Simulation summary

- zinc-blende SnGe, -3% (001) biaxial strain: GFN1-xTB (tight binding) volume per atom 28 Å3/atom
- trigonal Rb2SnF6 (rubidium tin fluoride) (#164): PBE mass per unit volume 4.087 g/cm³, average nearest-neighbor distance ⟨d_NN⟩ 2.232 Å, lattice parameter a 6.186 Å, c-axis length 4.949 Å, average of the 12 shortest interatomic distances from the Rb site 3.118 Å